Q: What does DFT (r2SCAN) give for HfRuSi (No. 46)?
A: The magnetization M is 0.00 μB per atom.

Q: What does DFT (r2SCAN) give for the (10-10) surface of Hf2Ni3Si (P63/mmc) (no spin)?
A: The work function φ is 3.94 eV.